First-principles data

With HSE06, we obtain for Rb2MoF6 [P-3m1] a theoretical bandgap of 2.17 eV.
With r²SCAN, we obtain for monoclinic CaGa2O4 a 4s orbital population per Ga atom (occupied states) of 0.5, an occupied Ga 4s band center relative to the valence band maximum of -4.95 eV, a 4p orbital population per Ga atom (occupied states) of 0.8, an occupied Ga 4p band center relative to the valence band maximum of -2.88 eV, a 2p orbital population per O atom (occupied states) of 5.1 and an occupied O 2p band center relative to the valence band maximum of -1.67 eV.
Calculations on TaPdAu2 [P21/m] with r²SCAN yield a magnitude of e²qQ/h at the Pd site of 79.6 MHz and a highest zero-field quadrupole resonance frequency of the Pd nuclei of 22.5 MHz.
Calculations on K2Cu3PdF12 [C2] with r²SCAN yield a Cu–F nearest-neighbor distance of 1.88 angstrom, a Pd–F nearest-neighbor distance of 1.93 angstrom and a K–F nearest-neighbor distance of 2.74 angstrom.
With r²SCAN, we obtain for NaCaDyF6 [P3, no. 143] a heat of formation of -4.12 eV/atom.
Calculations on C8H5N5 [P-1, no. 2] with HSE06 yield a theoretical min. direct gap of 4.38 eV and a theoretical Eg (with SOC) of 4.36 eV.
Calculations on NiAlS2 [I212121] with r2SCAN shifted to the HSE06 gap yield a refractive index extrapolated to infinite wavelength of 2.92, a high-frequency relative permittivity of 8.51, an index of refraction at 589 nm of 4.94, a double refraction at long wavelengths of 0.492, a birefringence at 589 nm of 2.656 and a threshold energy for direct absorption of 1 per micrometer of 2.05 eV.
Calculations on MnS2 [Pmn21, no. 31] with r2SCAN+rVV10 yield a net magnetization of 0.00 Bohr magnetons per atom.
Calculations on Na2MnSiO4(CO3) [P21/m, no. 11] with r2SCAN+U yield a me* (DOS) of 26 m_0, an effective DOS Nc (T = 300 K) of 3.3e+21 per cm³, a gap to the next-higher conduction band in the same spin channel of 0.02 eV, a hole effective mass of 4.1 m_0, an effective hole mass for density of states calculations of 7.4 m_0 and an effective DOS Nv (T = 300 K) of 5.1e+20 per cm³.
With r²SCAN, we obtain for Cu6Ga2Al [C2/m, no. 12] a V/N of 12.5 Å^3/atom.
Calculations on CsAgC2 [P42/mmc, no. 131] with r²SCAN yield an average Cs Bader charge of 0.84 e, an average Ag Bader charge of 0.28 e and an average C Bader charge of -0.56 e.
Calculations on C8H10N2O3 [Cc, no. 9] with r2SCAN+rVV10 yield an E_above_hull of 275 meV atom⁻¹, an E_coh per atom of 4.73 eV/atom and a crystal density of 1.45 g/cm3.